We ran PBEsol on the (1 0 0) surface of Sc2InN3 [P4/nmm, No. 129] (9.6 Å film) and found that its electron work function is 3.6 eV.
When the (10-10) surface of Ca2Pd3Sb [P63/mmc] (9.7 Å film) is calculated with r²SCAN+SOC, the electron work function is 2.9 eV.
We ran LDA on the (1 1 0) surface of BaY2Ag3 [P4/mmm, No. 123] (5.2 Å film) and found that its electron work function is 2.3 eV.
When the (1 0 1) surface of PtPd2Al [I4/mcm, No. 140] (8.9 Å film) is calculated with LDA, the electron work function is 5.2 eV.